- N vacancy with added F near the Al2O3/Al0.25Ga0.75N(0001) interface, 1.5 Å from the Al2O3/Ga-face Al0.25Ga0.75N(0001) interface (interface 1), on the Al0.25Ga0.75N side: r2SCAN (remark: one site in one model; the same calculation in HSE06 missed its lab check) +2/0 trap level above the Al0.25Ga0.75N valence band edge 1.90 eV
- gas-phase dissociation Si(OMe)3(dmae) → Si(OMe)3 + dmae, dmae: 2-dimethylaminoethoxo: r2SCAN-D4//ωB97X-D3(BJ) (remark: not checked against measurements) bond dissociation energy at 0 K 4.78 eV
- amorphous Al2O3 capped with amorphous ZrO2, Zr atom (bonded to 6 O at 2.03 to 2.31 Å; 2.5 Å from the defect's centre; 4.1 Å into the amorphous ZrO2 from the interface) at an O vacancy (charge +1; spin moment 1 μB; 5.6 Å into the amorphous ZrO2 from the interface) in a stack: r2SCAN ΔSCF on HSE06 geometries (remark: atoms' shifts narrowly missed their lab check; one small model of the interface; the mean of any spin-split line; includes a wider rearrangement of the stack) Zr 3d BE shift vs. the same atom without the defect -1.16 eV
- the gas-phase dissociative electron attachment e⁻ + TeMe(NiPr2) → Te(NiPr2) + CH3⁻: PBE0-D3(BJ)//ωB97X-D3(BJ) (remark: not checked against measurements) 0 K thermochemical threshold energy 2.07 eV
- H at an O vacancy site in amorphous In Hf oxide with In and Hf in the atomic ratio 5:1, q = +1, H–Hf = 2.11 Å, H–In = 2.23 Å, nearest O at 2.40 Å from H: r2SCAN (remark: a learned potential made the glass; this method's wavenumbers just missed their lab check) highest H vibrational frequency in the harmonic approximation 1076 cm^-1, Bader charge on H -0.57 e
- Si(110):Cl, neutral Te atom on Si's site, 1.25 nm² surface cell: HSE06-D3(BJ)//r2SCAN+rVV10 (remark: r2SCAN+rVV10 missed its lab check; includes the strain of a crowded layer) total-energy difference E_surface layer − E_6th layer -1.18 eV, segregation energy from the sixth atomic layer to the second atomic layer, negative if favourable -0.21 eV, E_seg(6→3), negative = favourable 0.09 eV, E_seg(6→4), negative = favourable -0.03 eV
- amorphous 1:1:4 indium-gallium-zinc oxide, O atom (bonded to 2 Ga and 1 Zn; to 2 Ga and 2 Zn without the defect; 3.51 Å from the defect) at interstitial H (charge +1; as a hydroxyl; nearest metals Zn at 2.4 Å, Zn at 2.4 Å, Zn at 2.4 Å, Zn at 2.6 Å and In at 2.7 Å): r2SCAN (remark: such values missed their lab check; a learned potential made the glass; includes a lasting rearrangement of the glass) ¹⁷O quadrupole coupling constant (C_Q) 4.36 MHz, ηQ 0.89
- ZrO2 with an amorphous structure, reaction Zr-O + H2S → Zr-SH + H-O of one molecule with one Zr-O bond, site-averaged over 2 representative bonds: PBE0-D3(BJ) on r2SCAN+rVV10 geometries (remark: barely checked against measurements; a learned potential made the glass; probably about 0.2 eV too low, to judge by coupled cluster on molecules; the search is unsure in glasses with a metal; many such bonds gave no path; the molecule may have easier ways to react; at some sites the attacked bond doesn't fully break; at some sites a higher saddle may lie on the way) transition-state energy relative to the gas-phase molecule and pristine glass 3.25 eV
- orthorhombic ZrSi2 (zirconium disilicide) (Cmcm, #63), vacancy-assisted Pd migration, on Si's site, paired with a Si vacancy, axes c < a < b, rich limits from the pure elements or spontaneous vacancy formation, competing phases ignored: PBEsol on r2SCAN geometries (remark: the same calculation in r2SCAN missed its lab check; diffusion in real samples may be far faster) activation energy for diffusion including vacancy formation in the zirconium-rich limit 1.75 eV, activation energy for diffusion including vacancy formation in the silicon-rich limit 2.89 eV
- amorphous Ga-Zn oxide (Ga:Zn = 1:1), O atom (bonded to 2 Ga and 1 Zn; 3.09 Å from the defect) at interstitial H (charge +1; as a hydroxyl; nearest metals Ga at 2.3 Å, Ga at 2.3 Å, Zn at 2.4 Å, Ga at 2.7 Å and Zn at 3.0 Å): r2SCAN (remark: such values missed their lab check; a learned potential made the glass; includes a lasting rearrangement of the glass) ¹⁷O quadrupole coupling constant (C_Q) 5.54 MHz, ηQ 0.54
- OH-terminated α-quartz SiO2(0001) (geminal silanols, 9.7 OH/nm²), etch step (*O)SiF3 + CH3F(g) → *OCH3 + SiF4(g) (CH3F breaking the last Si-O back bond; once the site has reacted with 1 HF), 1.44 nm² surface cell: rev-vdW-DF2//r2SCAN+rVV10 (remark: not checked against measurements; other bonds change too) reaction energy from separated reactants to separated products 0.25 eV, reaction energy before product desorption (relative to isolated reactants) 0.03 eV
- orthorhombic HfO2 (Pbcn, nonpolar) doped with 6.25 cation% Y and 3.12 anion% H, fully relaxed, single Hf30Y2O62H2 SQS: r2SCAN+rVV10 effective coordination number of H 2.9, average bond length of H 2.124 angstrom
- dissociation of adsorbed SiH3N(CH3)2 into adsorbed SiH2N(CH3)2 and H on the Cl-covered, Si-terminated Mo3Si(110) surface (8.9 Cl nm⁻²), surface cell area 1.35 nm²: RPBE//rev-vdW-DF2 (remark: the layer rearranges into a higher form than its reference, and a lower one may exist; it binds differently on the clean surface) transition-state destabilisation relative to the clean surface, both energies referenced to the gas (positive = less stable) 3.95 eV
- bare Cu(100) surface, ordered monolayer of the phosphonic acid C11H26NO3P (R-PO(OH)2 → RPO3H* + ½ H2, R = 11-aminoundecyl), 5.26 molecules per square nanometre, with 2 in the computational cell: optB88-vdW on rev-vdW-DF2 geometries (remark: not checked against measurements; a proton has passed between the heads, so the equation gives their average form) reaction energy per molecule relative to the uncoated surface and gas-phase molecules (negative = favorable) -3.21 eV
- trigonal W2C (ditungsten carbide) (P-31m, #162), Zn-on-W substitution (Zn_W): r2SCAN Bader charge on Zn 0.60 e, local magnetic moment on Zn 0 Bohr magnetons, relaxation volume ΔV_rel -0.1 Å3, d_min(Zn-C) 2.16 angstrom, d_min(Zn-W) 2.71 angstrom
- hydroxylated α-Al2O3(0001), with 15.3 bridging OH per nm², surface O atom (bonded to H and 2 Al, and to Cr of the adsorbate; donating 2 H bonds to O; 0.2 Å above the adsorbate-free surface's top heavy atom) beside the adsorbed product of the step Cr(CO)6 → Cr(CO)5* + CO, coverage 0.73 per nm²: PBEsol ΔSCF on r2SCAN+rVV10 geometries (remark: its lab check passed, but had no case like this; the product may have lower forms) O 1s binding energy (referenced to the vacuum level of the adsorbate-free surface, calibrated to one measured line) 535.79 eV, O 1s core-level shift with respect to the substrate line 1.44 eV
- CHF3 on fluorinated cubic bixbyite Y2O3(111) with F_br at 3.1 nm⁻², molecular adsorption, coverage 0.52 nm⁻²: HSE06-D3//r2SCAN+rVV10 (remark: not checked against measurements) E_ads (negative for stable adsorption) -0.58 eV
- 3R-MoS2 (R3m), Pd on Mo's site: r2SCAN+rVV10 with HSE06 band edges (remark: less sure for a partly filled d or f shell; a charge may not be stable; a lower state may be missing) (-1/-2) defect level above the top of the valence band 1.28 eV, (-1/-2) defect level below the bottom of the conduction band 0.14 eV
- the first intermediate in the aqueous cleavage of the Si-O bond of Si(OSiH3)2(O⁻)-OSiH3 (a cluster model of SiO2 in an alkali) by water (helped by H3PO4), 3 further explicit waters, etchant at 1 mol/L, associative path; at this point: adduct: ωB97M-V/SMD//B3LYP-D4 Wiberg bond index of the Si–O bond to the leaving group 0.64, IAO atomic charge at the Si centre 1.87 e, IAO partial charge of the leaving oxygen atom -1.00 e
- clean Mo(110) surface, Ru atom (bonded to 5 O, and to 2 Mo of the surface) of intact adsorbed Ru(acac)3, adsorbed at a surface density of 0.65 × 10¹⁴ per cm²: PBEsol ΔSCF on r2SCAN+rVV10 geometries (remark: its lab check passed, but had no case like this; partly dissociated, with a bond stretched by over 18%; its calibration, in a metal, may not carry over; at best metastable, as a reacted form is lower; less sure for a transition metal in a compound) Ru 3d5/2 binding energy (referenced to the Fermi level, calibrated to one measured line) 280.23 eV
- polar orthorhombic (Pca21) HfO2 with Al on 6.25% of the cation sites and H on 3.12% of the anion sites, stress-free, one quasi-random Hf30Al2O62H2 cell: r2SCAN+rVV10 (remark: not checked against measurements) mean high-frequency relative permittivity 4.69
- amorphous 10:1:1 indium-gallium-zinc oxide, O atom (bonded to 3 In and 1 Zn at 1.98 to 2.25 Å), melt-quench model no. 5, without defects: LAK on r2SCAN geometries (remark: such values missed their lab check; a learned potential made the glass) ¹⁷O quadrupole coupling constant (C_Q) -2.48 MHz
- Ti_6/GaN(10-10) (clean surface), lowest-energy structure found, unreacted with the surface: rev-vdW-DF2 (remark: the same calculation in r2SCAN+rVV10 missed its lab check; the intact adatom is only metastable; a larger cell may hold a lower, longer shape; rests on an intact structure that is metastable against reacting with the surface) island binding energy per atom with respect to well-separated adatoms (> 0 if bound) -0.05 eV, adatom detachment energy (one atom, final state an isolated adatom) 0.08 eV
- amorphous In-Ga mixed oxide with a molar In-to-Ga ratio of 2:1, O atom (bonded to 2 In and 1 Ga; 2.54 Å from the defect) at an O vacancy holding two H (charge 0; as two H on metals; the missing O was bonded to 2 In and 2 Ga; nearest metals Ga at 2.0 Å, Ga at 2.0 Å, In at 2.6 Å, In at 2.6 Å and Ga at 3.5 Å): HSE06 on r2SCAN geometries (remark: such values missed their lab check; a learned potential made the glass) ¹⁷O quadrupole coupling constant (C_Q) 5.00 MHz
- amorphous In-Zn mixed oxide with a molar In-to-Zn ratio of 1:2, O atom (neighbours Zn at 1.95 Å (which has 4 O), Zn at 1.98 Å (4 O), In at 2.09 Å (5 O), In at 2.21 Å (5 O)), melt-quench model no. 3, without defects: LAK ΔSCF on r2SCAN geometries (remark: not checked against measurements; a learned potential made the glass) O 1s binding energy relative to the average for oxygen in the defect-free film 0.08 eV
- (2×1)-reconstructed Si(100) surface with each dimer atom capped by a single Br, etch step (*Si)2(*SiBr)SiBr + MeOH(g) → (*Si)2(*SiBr)Si(OCH3) + HBr(g) (MeOH replacing Br), 1.18 nm² surface cell: r2SCAN+rVV10 post-reaction outward dipole of the simulation cell minus that of the pre-reaction surface (any gas-phase product excluded) 0.15 e Å
- 3C-silicon carbide, Ir-on-Si substitution (Ir_Si), 3C polytype, charge 0, spin 1/2, about Cs symmetry, nucleus: Ir with 4 C at 1.99 to 2.00 Å, part of the defect and with the most spin: PBEsol on HSE06 geometries (remark: probably depends on the cell's size) net unpaired spin inside the atomic Voronoi polyhedron 0.106 electrons
- reaction WOCl4(thf)(g) + e⁻ → WOCl4⁻(g) + THF(g), thf: tetrahydrofuran: PBE0-D3(BJ)//ωB97X-D3(BJ) (remark: not checked against measurements) 0 K thermochemical threshold energy -2.74 eV
- clean Ru(0001) surface, band of the C-O stretch of CO bonded to Ru (one mode per cell) at the reacting site after the step CoCp(CO)2 → Co(C5H5)(CO)* + CO*, cell area 1.0 nm²: PBEsol (remark: not checked against measurements; the product may have lower forms) absolute IR intensity A per cell (E-field perpendicular to the surface) 110 km/mol
- the aqueous cleavage of the Si-N bond of Si(NH2)(OH)2-NH2 (a cluster model of silicon nitride) by water (helped by NH3), 3 further explicit waters, etchant at 1 mol/L, associative path: ωB97M-V/SMD//B3LYP-D4 (remark: this method missed its lab check; ωB97M-V's Si-N barriers are far below those from measured etch rates) free energy of activation ΔG_act (25 °C, max. rise from reactants or any prior minimum) 51.5 kJ/mol, log10 of the Eyring rate constant per bond (s⁻¹) at 25 °C and 1 M etchant 3.8, Eyring log(k2/M⁻¹ s⁻¹) per bond at 25 °C and infinite dilution 3.8
- COH* → CO* + H* on Rh(100): harmonic transition-state theory on r2SCAN+rVV10//rev-vdW-DF2 (remark: the same calculation in rev-vdW-DF2 missed its lab check on barriers) log10 kf(200 °C) in s⁻¹ 3.1, log10 kf(300 °C) in s⁻¹ 4.7, log10 kf(400 °C) in s⁻¹ 5.9, log₁₀(k_−1/s⁻¹), reverse step, per site with θ = 1 for each reacting adsorbate, T = 300 °C -2.1
- cubic WN (tungsten mononitride) (Pm-3m, #221), dissolved Pt, chemical potentials bounded by the elemental phases or spontaneous vacancy formation, competing compounds not considered: PBEsol on r2SCAN geometries (remark: not checked against measurements) equilibrium interstitial diffusion activation energy Q in the W-rich limit, measured from its lowest-energy site 4.82 eV, equilibrium interstitial diffusion activation energy Q in the N-rich limit, measured from its lowest-energy site 5.92 eV